Calculations on gaseous Co(CO)3(NO) (name: tricarbonyl(nitrosyl)cobalt) with CCSD(T)//ωB97X-D3(BJ) (remark: not checked against measurements; a large triples correction) yield an adiabatic ionization energy (AIE) of 8.28 eV. Calculations on gaseous Co(CO)2(NMe3) (name: dicarbonyl(trimethylamine)cobalt) with ωB97M-V//ωB97X-D3(BJ) (remark: not checked against measurements) yield an adiabatic ionization energy (AIE) of 5.47 eV. Calculations on gaseous Hf(OMe)3(py) (name: trimethoxo(pyridine)hafnium) with ωB97M-V//ωB97X-D3(BJ) (remark: not checked against measurements) yield an adiabatic ionization energy (AIE) of 4.51 eV. With ωB97M-V//ωB97X-D3(BJ), we obtain for gaseous Ge(dmae) (name: (2-dimethylaminoethoxo)germanium) (remark: not checked against measurements) an adiabatic ionization energy (AIE) of 5.24 eV. Calculations on gaseous Y(OAc)2 (name: bis(acetato)yttrium) with ωB97M-V//ωB97X-D3(BJ) (remark: not checked against measurements) yield an adiabatic ionization energy (AIE) of 5.10 eV. Calculations on gaseous AsMe2(NiPr2) (name: (diisopropylamino)dimethylarsine) with ωB97M-V//ωB97X-D3(BJ) (remark: not checked against measurements; the ion is at best metastable) yield an adiabatic ionization energy (AIE) of 7.13 eV. Calculations on gaseous Cr(CO)4(OH2) (name: aquatetracarbonylchromium) with PBE0-D3(BJ)//ωB97X-D3(BJ) (remark: not checked against measurements; the double hybrid and the other functionals disagree; a ground state's spin is unsure) yield an adiabatic ionization energy (AIE) of 6.94 eV. Calculations on gaseous NbCl4(NMe3) (name: tetrachloro(trimethylamine)niobium) with ωB97M-V//ωB97X-D3(BJ) (remark: not checked against measurements) yield an adiabatic ionization energy (AIE) of 7.35 eV. Calculations on gaseous Co(acac)(C4H6) (name: (acetylacetonato)(butadiene)cobalt) with PBE0-D3(BJ)//ωB97X-D3(BJ) (remark: not checked against measurements; a ground state's spin is unsure) yield an adiabatic ionization energy (AIE) of 6.54 eV, an AEA of 0.44 eV and a VDE of the anion of 1.48 eV.